Calculated properties

Formula & Case & Method & Remark & Lowest principal static permittivity & Middle principal static permittivity & Highest principal static permittivity \\
\hline
anatase-phase TiO$_2$ with 2 Y substituted for Ti and 2 H inserted interstitially in a cell of 8 formula units & lowest in energy of the arrangements tried, relaxed to σ$_{ij}$ = 0, P1 space group, ideal anatase frame with a ≤ b, one domain, fixed-strain response at 0 K & DFT (LDA) & the same calculation in r2SCAN+rVV10 missed its lab check; the anatase cell is partly reconstructed & 32.4 & 33.6 & 42.3 \\
RP-structured Sr$_5$Ti$_4$O$_{13}$ & (001) film at +0.5% biaxial strain, space group Cc, the ideal Ruddlesden-Popper cell's axes a ≤ b, single domain at 0 K and fixed strain & DFT-PBEsol & the same calculation in r2SCAN+rVV10 missed its lab check; functionals disagree on whether it's polar; the cell is polar, so this may be a frozen ferroelectric's response & 47.1 & 256 & 402 \\
rutile TiO2 with 1 Al for Ti and 1 Ta for Ti in 8 formula units & lowest arrangement found, (110) film at -2% biaxial strain, space group Cm, the ideal rutile cell's axes a ≤ b, single domain at 0 K and fixed strain & r2SCAN+rVV10 with PBEsol's Born charges and ε∞ & this method missed its lab check; for one orientation of the dopants; the cell is polar, so this may be a frozen ferroelectric's response; undoped rutile TiO2 comes out much too soft & 36.5 & 52.2 & 104 \\
anatase TiO2 with 1 Zn for Ti and 1 interstitial Zn in 8 formula units & lowest arrangement found, stress-free, space group P1, the ideal anatase cell's axes a ≤ b, single domain at 0 K and fixed strain & DFT-PBEsol & the same calculation in r2SCAN+rVV10 missed its lab check; the cell is polar, so this may be a frozen ferroelectric's response & 25.0 & 43.8 & 67.4 \\
Ba-doped SrTiO$_3$ perovskite (4 Ba replacing Sr per 8 f.u.) & one quasi-random cell, (001) film at +1% biaxial strain, space group Ama2, pseudocubic axes a ≤ b, single domain at 0 K and fixed strain & r2SCAN+rVV10 with PBEsol's Born charges and ε∞ & this method missed its lab check; for one orientation of the dopants; the cell is polar, so this may be a frozen ferroelectric's response; omits the quantum motion that keeps real SrTiO3 non-polar & 38.4 & 70.3 & 300 \\
Ba-doped SrTiO$_3$ perovskite (1 Ba replacing Sr per 4 f.u.) & (001) film at 0% biaxial strain, space group Pm, pseudocubic axes a ≤ b, single domain at 0 K and fixed strain & r2SCAN+rVV10 with PBEsol's Born charges and ε∞ & this method missed its lab check; functionals disagree over twofold along one direction; for one orientation of the dopants; the cell is polar, so this may be a frozen ferroelectric's response; omits the quantum motion that keeps real SrTiO3 non-polar & 114 & 247 & 285 \\
rutile TiO$_2$ supercell (16 formula units) containing 1 oxygen vacancy and 2 Al substituting for Ti & lowest arrangement found, (100) film at 0% biaxial strain, space group Fmm2, the ideal rutile cell's axes, single domain at 0 K and fixed strain & r2SCAN+rVV10 with PBEsol's Born charges and ε∞ & this method missed its lab check; functionals give different space groups; the cell is polar, so this may be a frozen ferroelectric's response; undoped rutile TiO2 comes out much too soft & 63.2 & 128 & 950 \\
Ba-doped SrHfO$_3$ perovskite (2 Ba replacing Sr per 8 f.u.) & monodomain at 0 K and constant strain, one unstressed quasi-random configuration, SG P21/m, pseudocubic lattice parameters a ≤ b ≤ c & DFT (LDA) & the same calculation in r2SCAN+rVV10 missed its lab check & 27.1 & 31.8 & 34.2 \\